otherwise H-terminated Si(001)-(2×1) with rebonded SB steps, reaction GeCl2(g) → GeCl2* (addition to dangling bonds; the Ge atom bridges the two sites) at two neighbouring rebonded atoms at a step's foot (bare Si and bare Si), 4.73 nm² cell
functional: ωB97M-V//r2SCAN+rVV10
remark: not checked against measurements; one of the step's bonds has already formed
adsorption energy before reaction (negative if bound): -2.89 eV